- gaseous BMe2(CH2SiMe3), name: dimethyl(trimethylsilylmethyl)borane: G0W0@ωB97X-D3(BJ)//ωB97X-D3(BJ) ionisation energy of occupied level 7, counted from the highest, degenerate levels grouped 14.2 eV, ionisation energy of occupied level 8, counted from the highest, degenerate levels grouped 14.6 eV, ionisation energy of occupied level 9, counted from the highest, degenerate levels grouped 14.8 eV, ionisation energy of occupied level 10, counted from the highest, degenerate levels grouped 15.2 eV, ionisation energy of occupied level 11, counted from the highest, degenerate levels grouped 15.5 eV
- F⁻-mediated splitting of Ti(OH)3-OTi(OH)3 (TiO2 model cluster) at its Ti–O bond under aqueous conditions, 1 more explicit water molecule(s), etchant 1 M, mechanism in which the metal first takes up the new group: PBE0-D3(BJ)/SMD//B3LYP-D4 (remark: this method missed its lab check; the metal has fewer neighbors than in many solids, so may react far more easily than its film; the metal may hold too few waters; with so few waters the barrier may be far off; ωB97M-V's barriers on metals are below measured ones; forms with a further bridge, which can be much lower, were left out) activation free energy at 25 °C (largest rise from the reactants or any earlier minimum) 46.5 kJ/mol, per-bond log10 TST rate (rate in s⁻¹) for 1 M etchant at T = 25 °C 4.6
- transition state of the gas-phase ligand exchange Ni(acac)2 + SiH2I2 → Ni(acac)I + SiH2IOC(CH3)(CHC(CH3)(O)), triplet path; acac: acetylacetonate: ωB97X-D3(BJ) length of the Ni-O bond being cleaved 1.98 Å, Mayer bond order of the breaking Ni–O bond 0.73, length of the Si-I bond being cleaved 2.70 Å, Mayer bond order of the breaking Si–I bond 0.73, length of the forming Ni–I bond 2.61 Å, MBO of the forming Ni–I bond 0.60
- first transition state in the aqueous cleavage of the Si-Si bond of Si(SiH3)2F-SiH3 (a cluster model of silicon) by F⁻ with NH4⁺, 3 further explicit waters, etchant at 1 mol/L, its parts already together, associative path; at this point: Si-F forms: ωB97M-V/SMD//B3LYP-D4 Si–Si(leaving group) Wiberg bond index 0.97, IAO charge on the central Si atom 0.51 e, IAO charge on the leaving Si 0.39 e
- Si(111), with one Cl on each top Si atom, F atom (bonded to Si of the surface; F-surface Si 1.57 Å; one of 2 alike) of reacted ClF3 (split into Cl (on Si), 2 × F (on Si) and Cl2FSi (with Cl2Si from the slab, with no bond to the surface)), coverage 0.87 per nm²: PBEsol ΔSCF on r²SCAN+rVV10 geometries (remark: not checked against measurements; other products may be lower) E_B(F 1s) minus mean E_B of the 3 F bonded to Cl in gaseous ClF3 -0.64 eV
- CH3 adsorbed on Al-terminated RuAl(100) precovered with 1.9 dmbd per nm², 1.61 nm² cell, dmbd: 2,3-dimethylbutadiene: rev-vdW-DF2 (remark: this method missed its lab check on clean surfaces; the clean surface's cell may differ in width) coverage-induced change in adsorption energy from the clean surface (positive if weaker) 0.02 eV
- gas-phase ligand exchange Ti(CH3)2Cp2 + AlCl3 → Ti(CH3)2CpCl + AlCpCl2: transition-state theory with Eckart tunneling on PBE0-D3(BJ)//ωB97X-D3(BJ) (remark: not checked against measurements; a lower saddle may exist) log₁₀[k_∞(100 °C)/(cm³ molec⁻¹ s⁻¹)] -16.8, log₁₀[k_∞(200 °C)/(cm³ molec⁻¹ s⁻¹)] -16.4, log₁₀[k_∞(300 °C)/(cm³ molec⁻¹ s⁻¹)] -16.2, log₁₀[k_∞(400 °C)/(cm³ molec⁻¹ s⁻¹)] -16.0
- one Co adatom at the triangular-microfaceted B step of the Au(111) surface: r²SCAN+rVV10 nearest-neighbor Au distance at the step foot 2.49 Å, Bader charge at the step's foot 0.57 e, magnitude of the Hirshfeld spin moment at the step's foot 2.14 μ_B
- amorphous In-Zn oxide (In:Zn = 1:3), O atom (bonded to 3 In and 1 Zn; to 2 In and 2 Zn without the defect; 3.19 Å from the defect) at an O vacancy holding one H (charge -1; as H on metal; the missing O was bonded to 3 In and 1 Zn; nearest metals In at 1.6 Å, In at 2.0 Å, Zn at 2.3 Å, In at 2.7 Å and In at 3.6 Å): LAK on r²SCAN geometries (remark: such values missed their lab check; a learned potential made the glass; it may ionize in a larger cell; metals trap two of the electrons, and in HSE06 such forms are almost never as stable as charge +1) ¹⁷O QCC (C_Q) 2.16 MHz
- gaseous AsMe2(OiPr), name: isopropoxydimethylarsine: ωB97X-D3(BJ) distance from central As to ligand C 1.945 Å, internuclear separation R(As–O) 1.801 Å, angle between two As–C bonds 96 °, smallest C–As–O valence angle 95 °, widest C–As–O angle 98 °
- SiGe (F-43m) with V on 3.12% of the Si sites (7.3×10²⁰ cm⁻³), ordered alloy, periodic array of neutral dopants, at the undoped r2SCAN lattice, no spin-orbit coupling: DFT-r2SCAN (remark: the same calculation in HSE06 missed its lab check) computed doping-induced change in the separation of the host-like conduction and valence band edges 0.117 eV
- amorphous Ga-Zn oxide (Ga:Zn = 5:1), O atom (bonded to 2 Ga and 2 Zn at 1.89 to 2.04 Å), defect-free, quenched sample 7: LAK on r²SCAN geometries (remark: such values missed their lab check; a learned potential made the glass) ¹⁷O QCC (C_Q) 2.97 MHz
- Zn0.67Mg0.33O, layered hexagonal, buckling suppressed by constraint, La dopant on 12.5% and compensating V_cation on 6.25% of cation sites, fully relaxed, single Zn23Mg16La6O48 SQS: HSE06 on r²SCAN+rVV10 geometries (remark: this method missed its lab check) computed bandgap (counting any defect levels) 3.19 eV
- amorphous GeO2 network, reaction Ge-O + HCl → Ge-Cl + H-O of one molecule with one Ge-O bond, one site picked for a low-lying product, d(Ge–O) = 1.74 Å, ∠Ge–O–Ge = 136°, attacked Ge bound to 4 O, leaving O to 2 Ge: rev-vdW-DF2 on r²SCAN+rVV10 geometries (remark: not checked against measurements; a learned potential made the glass) ΔE(free molecule + empty glass → pre-reaction complex) -0.43 eV
- zinc-blende SiGe [F-43m], Au on Si's site, an ordered alloy, charge +1, spin 1, about C1 symmetry, nucleus: Si with 4 Ge at 2.38 to 2.42 Å, 3.98 Å from the atom with the most spin: DFT-HSE06 (remark: the ground state is unsure; the isotropic part lacks core polarization) ²⁹Si principal hyperfine coupling constant (smallest in magnitude) -2.89 MHz, intermediate-magnitude principal value of the ²⁹Si hyperfine tensor -3.46 MHz, largest-magnitude principal value of the ²⁹Si hyperfine tensor -8.72 MHz
- amorphous indium gallium oxide with an atomic In:Ga ratio of 2:1, O atom (bonded to 2 In and 1 Ga; 3.78 Å from the defect) at an O vacancy (charge 0; the missing O was bonded to 2 In and 2 Ga; nearest metals In at 1.8 Å, Ga at 1.8 Å, In at 2.1 Å, Ga at 2.3 Å and Ga at 3.7 Å): DFT-r2SCAN (remark: such values missed their lab check; a learned potential made the glass) ¹⁷O QCC (C_Q) 4.07 MHz, electric-field-gradient (EFG) asymmetry η 0.47
- amorphous InGaZnO4 of low density (5.53 g/cm³), Zn atom (bonded to 4 O; to 5 O without the defect; 3.13 Å from the defect) at an O vacancy holding one H (charge -1; as H on metal; the missing O was bonded to 3 In and 1 Zn; nearest metals Zn at 2.1 Å, In at 2.3 Å, In at 2.5 Å, In at 2.5 Å and In at 2.8 Å): DFT-r2SCAN (remark: not checked against measurements; a learned potential made the glass; it may ionize in a larger cell; metals trap two of the electrons, and in HSE06 such forms are almost never as stable as charge +1; without the cell's charged background, about 0.2 eV higher per unit of positive charge; with the core hole its sign may differ) ΔE_B(Zn 1s, initial state) with respect to the pristine-film Zn average -0.11 eV, ΔE_B(Zn 1s, initial state) with respect to the same site in the defect-free cell 0.00 eV
- bare TiN(100), ordered monolayer of the thiol C12H23F3S (R-SH → RS* + ½ H2, R = 12,12,12-trifluorododecyl), 3.2 molecules per nm², 2 per cell: BEEF-vdW on rev-vdW-DF2 geometries (remark: this kind of calculation missed its lab check; such changes were mostly too negative) work function change upon coating 2.15 eV
- a Ge vacancy near the interface of HfO2 on Ge(001), 4.7 Å into the Ge from interface 1, the upper (001) face of Ge against HfO2, at a site bonded to 4 Ge, Fermi level at the VBM of Ge, against Ge: HISS (remark: one site in one model; not checked against measurements) defect formation energy E_f for q = +2 3.84 eV, defect formation energy E_f for q = +1 3.66 eV, defect formation energy E_f for q = 0 3.68 eV, defect formation energy E_f for q = -3 5.30 eV
- the transition state in the aqueous oxidation of the Si-Si bond of Si(SiH3)(OH)2-SiH3 (a cluster model of silicon) by H2SO5, 3 further explicit waters, etchant at 1 mol/L, its parts already together, one-step oxidation; at this point: 2 Si-O bonds form, Si-Si breaks, O-O breaks and 2 H transfers: ωB97M-V/SMD//B3LYP-D4 Si–Si(leaving group) Wiberg bond index 0.82, IAO charge on the central Si atom 1.17 e, IAO charge on the leaving Si 0.29 e, forming-bond Si–O Wiberg index 0.37
- F⁻-mediated splitting of Si(OH)2F-OSiH3 (SiO2 model cluster) at its Si–O bond under aqueous conditions, 1 further explicit water, etchant at 1 mol/L, associative path: r²SCAN-D4/SMD//B3LYP-D4 (remark: this method missed its lab check; with so few waters the separated reactants lie too high, so the etchant seems too reactive) complexation free energy at 25 °C (reactant complex minus separated reactants) -34.9 kJ/mol, Gibbs energy of activation Δ‡G for TS1 measured from the isolated reactants (formation of the Si-F bond, 25 °C) -15.7 kJ/mol, G(adduct intermediate) − G(separated reactants) at 25 °C -43.8 kJ/mol, G(TS2) − G(separated reactants) for Si–O bond breaking with H transfer at 25 °C 10.2 kJ/mol, ΔG of the product complex vs. separated reactants (25 °C) -34.7 kJ/mol
- amorphous SiO2 surface with an OH density of 4.1 nm⁻², reaction O-H* + O-PCl2* → (O)2PCl* + HCl (later ligand exchange; following O-H* + PCl3 → O-PCl2* + HCl; the grafted P is bonded to one O of the surface), in-plane supercell area 1.45 nm²: RPBE//r²SCAN+rVV10 (remark: r2SCAN+rVV10 missed its lab check on barriers; one patch of a glass that a learned potential made) energy barrier 0.96 eV, backward barrier from the adsorbed products 1.14 eV
- amorphous Al3O3N network, reaction Al-O + NH3 → Al-NH2 + H-O of one molecule with one Al-O bond, cleavage of one typical 1.98 Å bond between the attacked Al (bonded to 3 O, 2 N) and O (bonded to 3 Al, at 88° and 123° to the cleaved bond): PBE0-D3(BJ) on r²SCAN+rVV10 geometries (remark: barely checked against measurements; a learned potential made the glass; other bonds change too; probably about 0.2 eV too low, to judge by coupled cluster on molecules; the search is unsure in glasses with a metal) E(TS) − E(free molecule) − E(empty glass) 2.73 eV
- tetragonal Pt2Si (diplatinum silicide) [I4/mmm, #139], freestanding 0.7 nm thick membrane with (001) surface orientation, made, 5 atomic planes, top and bottom surfaces terminated by silicon: PBEsol on rescaled r²SCAN geometries (remark: not checked against measurements) energy per atom relative to the bulk crystal at 0 K (excess atoms referenced to diamond-structure Si) 0.332 eV/atom, surface energy per nominal area at 0 K (excess atoms referenced to diamond-cubic Si) 1.20 J/m^2
- diffusion of C along the Σ11 (113)[1-10] symmetric tilt GB in fcc Cu: DFT-r2SCAN (remark: this method missed its lab check) E(substitutional C) − E(most stable C state there) 1.01 eV, ΔE(C_i) relative to the most stable C state there 0.00 eV
- amorphous In2O3, O atom (bonded to 3 In; 1.83 Å from the defect) at interstitial H (charge +1; as a hydroxyl; nearest metals In at 2.5 Å, In at 2.6 Å, In at 2.7 Å, In at 2.8 Å and In at 3.0 Å): HSE06 on r²SCAN geometries (remark: such values missed their lab check; a learned potential made the glass) ¹⁷O QCC (C_Q) 4.00 MHz
- CH3OH(ad) → CH3O(ad) + H(ad) on Cp/Ru(0001) (Cp precoverage 1.9 × 10¹⁴ cm⁻²), slab cell with a surface area of 1.59 nm²: harmonic transition-state theory on RPBE//rev-vdW-DF2 (remark: any barrier to entering the layer is left out) log10 of the reactive sticking probability at 300 °C, assuming no blocking by the layer -8.9
- Ta diffusion in bulk fcc Rh: DFT-PBEsol (remark: the same calculation in r2SCAN missed its lab check) Ta_Rh–V_Rh pair migration barrier 2.12 eV
- the reaction AlH3(N(CH3)3)* → AlH3* + N(CH3)3* on Al/Co-terminated CoAl(110) precovered with 14.3 Al per nm², 0.91 nm² cell: harmonic transition-state theory on rev-vdW-DF2 (remark: this method missed its lab check on clean surfaces' barriers; may be too fast, as any rise to the separated fragments isn't counted) log10 of the forward rate constant in s⁻¹ at 200 °C 6.9, log10 of the forward rate constant in s⁻¹ at 300 °C 8.1, log10 of the forward rate constant in s⁻¹ at 400 °C 9.1, log10 of the reactive sticking coefficient at 300 °C 0.0
- gallium interstitial in amorphous Zn2SiO4, most stable site in each amorphous cell, cell-averaged: HSE06 on r²SCAN geometries (remark: not checked against measurements; a learned potential made the glass; a charge between them is left out, as it didn't stay on the guest) transition level (3+/+) above E_v 2.73 eV
- ordered Hf0.5Zr0.5O2 [Pc, #7], F atom occupying an O lattice site paired with a N atom occupying an O lattice site, polar orthorhombic phase, Hf and Zr in alternate (001) planes, charge +1, spin 1/2, on the O site with 1 Hf and 2 Zr at a mean 2.11 Å and the O site with 2 Hf and 1 Zr at a mean 2.11 Å, about C1 symmetry, nucleus: O with 2 Hf at 2.14 to 2.23 Å and 2 Zr at 2.14 to 2.26 Å, 2.79 Å from the atom with the most spin: DFT-HSE06 (remark: this charge is never the stable one) principal component of A(¹⁷O) with the smallest absolute value -6.44 MHz, intermediate-magnitude principal value of the ¹⁷O hyperfine tensor -6.51 MHz, ¹⁷O A-tensor eigenvalue of largest magnitude -19.0 MHz, core-polarization contribution to the ¹⁷O isotropic hyperfine coupling constant 3.13 MHz
- sapphire (aluminium oxide), Ga atom occupying an Al lattice site paired with an interstitial Cu atom, charge 0, spin 1/2, about C3 symmetry, nucleus: Ga with 3 O at 1.91 to 1.92 Å and 1 Cu at 2.10 Å, part of the defect and with the most spin: DFT-HSE06 (remark: this charge is never the stable one) C_Q(⁶⁹Ga) -51.7 MHz, EFG asymmetry (V_xx − V_yy)/V_zz 0.00, Voronoi spin population of the atom 0.337 electrons, net s-electron spin within the atom's projector augmented-wave sphere 0.279 electrons, local p-channel spin population (PAW-sphere projection) 0.088 electrons, integrated d spin density inside the atomic PAW sphere -0.003 electrons